Simulation summary

When HgCaCl₄ in P2₁/c is calculated with r2SCAN+rVV10, the formation energy is -1.78 eV atom⁻¹.

We ran r2SCAN on PbSr₂O₃ in Cm and found that its formation energy is -2.37 eV atom⁻¹.

We ran r2SCAN on SrTeO₃ in Ama2 and found that its formation energy is -2.07 eV atom⁻¹.

We ran r2SCAN on Mn₅C₂ in C2/c and found that its formation energy is 0.00 eV atom⁻¹.

We ran r2SCAN on RuScP in Pnma and found that its formation energy is -1.23 eV atom⁻¹.

When La₃Li₂O₆ in Fmmm (without spin polarization) is calculated with r2SCAN, the formation energy is -2.98 eV atom⁻¹.

We ran r2SCAN on BiTl₂SbS₄ in Pm and found that its formation energy is -0.43 eV atom⁻¹.

We ran r2SCAN+rVV10 on Ruddlesden–Popper Ti₂Sr₃O₇ and found that its formation energy is -3.47 eV atom⁻¹.